{"compound": "the product complex of the gas-phase ligand exchange WF6 + GeH4 → WHF5 + GeH3F", "system": "singlet", "method": "ωB97X-D3(BJ)", "entropy at 298 K and 1 bar relative to the separated reactants [J/(mol K)]": -114.1, "total Hirshfeld charge on the first reactant's atoms [e]": -0.28}
{"compound": "(001)-oriented polar orthorhombic Hf0.5Zr0.5O2 (space group Pca2_1) between short-circuited titanium-terminated TiN(111) electrodes", "system": "8 cation planes thick, ordered alloy, rock-salt TiN strained to fit the film, single domain, polarization counted from cubic fluorite, with Ge in place of all the outermost cations at its top interface, polarized toward the top interface", "method": "PBEsol with a finer k-mesh on r2SCAN+rVV10 geometries", "remark": "the same calculation in HSE06 missed its lab check; an interface reacted", "electron barrier (interface that the polarization points away from) [eV]": 0.84, "electron barrier (interface that the polarization points toward) [eV]": 1.53, "hole barrier (interface that the polarization points away from) [eV]": 3.24, "hole barrier (interface that the polarization points toward) [eV]": 2.55}
{"compound": "gaseous Ga(OAc)3", "system": "name: tris(acetato)gallium", "method": "binary-encounter-Bethe (BEB) theory on G0W0 levels//ωB97X-D3(BJ)", "remark": "not checked against measurements", "total electron-impact ionization cross section at 100 eV [Å²]": 25.7, "total electron-impact ionization cross section at 200 eV [Å²]": 21.9, "total electron-impact ionization cross section at 500 eV [Å²]": 13.7, "total electron-impact ionization cross section at 1000 eV [Å²]": 8.57}
{"compound": "α-alumina", "space_group": "#167", "system": "Y(Al)-V(O) pair, charge +2, atom: Al with 5 O at 1.76 to 1.93 Å, 2.2 Å from the defect", "method": "PBEsol ΔSCF on r2SCAN geometries", "remark": "such values missed their lab check, which had only other elements", "core-level Al 2p binding-energy shift (relative to the perfect crystal) [eV]": 0.84}
{"compound": "diamond (carbon)", "system": "Pt(C), charge -1, spin 3/2, about Td symmetry, nucleus: C with 4 C at 1.49 to 1.56 Å, 2.59 Å from the atom with the most spin, mean of 12 alike", "method": "PBEsol on HSE06 geometries", "isotropic ¹³C hyperfine coupling a [MHz]": -0.26, "axial ¹³C hyperfine coupling b (A∥ = a + 2b) [MHz]": 0.51, "net spin on the atom (in its Voronoi cell) [electrons]": 0.022}
{"compound": "α-cristobalite SiO2(101) surface with 4.9 single silanol groups per nm²", "system": "band of the Si-O stretch of O bonded to La and Si (the higher in wavenumber of 2 such; one mode per cell) at the reacting site after the step La-O-H* + Hf(NMe2)4 → La-O-Hf(NMe2)3* + HNMe2 (earlier: LaCp3 binds at O-H and loses Cp as CpH, then H2O replaces the grafted group's Cp with OH, releasing CpH (twice)), 1.6 nm² cell", "method": "r2SCAN+rVV10", "remark": "other bonds also changed, which the equation doesn't show; the product may have lower forms", "mean length of the stretching bonds [Å]": 1.589, "Cartesian force constant between the bond's two atoms (along the bond) [eV/Å²]": 31.0, "share of the named motion in the band [%]": 67}
{"compound": "hydroxylated monoclinic HfO2(001) with 7.6 bridging OH/nm²", "system": "reaction O-H* + HfCl4 → O-HfCl3* + HCl (first ligand exchange), 1.06 nm² cell", "method": "ωB97M-V//r2SCAN+rVV10", "remark": "r2SCAN+rVV10 missed its lab check on barriers; a higher saddle may lie on the way; a lower path may exist; the saddle covers only a later part of the step; the saddle covers only part of the step", "reverse barrier (from the adsorbed products) [eV]": 0.69}
{"compound": "GaN(10-10), with one F on each top Ga and one H on each top N, after replacing 3.0 N per nm² by 3 F each", "system": "removal of one surface atom as GaF3(g), 0.99 nm² cell", "method": "HSE06//r2SCAN+rVV10", "remark": "not checked against measurements; a rebuilt layer, which a real surface needn't reach; an upper bound", "removal energy (at the easiest site found, with any ligands taken from the surface) [eV]": 1.86}
{"compound": "gaseous SiHEt2", "system": "name: diethylhydridosilicon", "method": "binary-encounter-Bethe (BEB) theory on G0W0 levels//ωB97X-D3(BJ)", "remark": "not checked against measurements", "electron-impact ionization rate coefficient (Maxwellian electrons, kT = 2 eV) [m³/s]": 6e-16, "electron-impact ionization rate coefficient (Maxwellian electrons, kT = 3 eV) [m³/s]": 4.1e-15, "electron-impact ionization rate coefficient (Maxwellian electrons, kT = 5 eV) [m³/s]": 2.5e-14, "electron-impact ionization rate coefficient (Maxwellian electrons, kT = 10 eV) [m³/s]": 1.2e-13}
{"compound": "amorphous indium zinc oxide with an atomic In:Zn ratio of 2:1", "system": "In atom (bonded to 5 O at 2.06 to 2.30 Å), defect-free, quenched sample 7", "method": "HSE06 on r2SCAN geometries", "remark": "such values missed their lab check, which had only other elements; a learned potential made the glass", "quadrupole coupling C_Q of ¹¹⁵In [MHz]": 226}
{"compound": "reaction AlH3(N(CH3)3)* → AlH3* + N(CH3)3* on Al/Co-terminated CoAl(110) precovered with 14.3 Al per nm²", "system": "0.91 nm² cell", "method": "harmonic transition-state theory on RPBE//rev-vdW-DF2", "remark": "may be too fast, as any rise to the separated fragments isn't counted", "log10 of the forward rate constant in s⁻¹ (200 °C)": 8.2, "log10 of the forward rate constant in s⁻¹ (300 °C)": 9.3, "log10 of the forward rate constant in s⁻¹ (400 °C)": 10.0, "log10 of the reaction probability per collision from the gas (300 °C)": -0.5}
{"compound": "gas-phase protolysis Ru(Me-amd)2(CO)2 + N2H4 → Ru(Me-amd)(NH2NH)(CO)2 + HMe-amd", "system": "HMe-amd: N,N'-dimethylacetamidine, Me-amd: N,N'-dimethylacetamidinate", "method": "transition-state theory with Eckart tunneling on PBE0-D3(BJ)//ωB97X-D3(BJ)", "remark": "the same calculation in ωB97M-V missed its lab check on rates; overstated, as the saddle lies below the reactants", "log10 of the rate constant in cm³ molecule⁻¹ s⁻¹ (100 °C, high-pressure limit)": -15.8, "log10 of the rate constant in cm³ molecule⁻¹ s⁻¹ (200 °C, high-pressure limit)": -14.1, "log10 of the rate constant in cm³ molecule⁻¹ s⁻¹ (300 °C, high-pressure limit)": -13.4, "log10 of the rate constant in cm³ molecule⁻¹ s⁻¹ (400 °C, high-pressure limit)": -13.5}